Simulation summary

formula, space group, system, method, atomic volume [Å³ per atom]
AlMoN2, P-3m1, at 1.5 GPa, PET-MAD-S 1.6 (machine-learned potential), 9
Hg2STe, P-4m2, +1.5% axial strain in the [001] direction, LDA, 29